Calculations on Sn7GeO16 (No. 71) with r²SCAN yield a G of 101 GPa, a tensile modulus of 261 GPa, a Poisson's coefficient ν of 0.29, a calculated density of 6.84 g/cc, a modulus of hydrostatic compression of 205 GPa and a universal anisotropy index (5G_V/G_R + K_V/K_R − 6) of 1.6.

With r2SCAN+rVV10, we obtain for Ba2Sn3Sb6 (No. 62) a G of 21.8 GPa, a tensile modulus of 53.8 GPa, a Poisson's coefficient ν of 0.23, a calculated density of 6.11 g/cc, a modulus of hydrostatic compression of 32.3 GPa and a universal anisotropy index (5G_V/G_R + K_V/K_R − 6) of 0.40.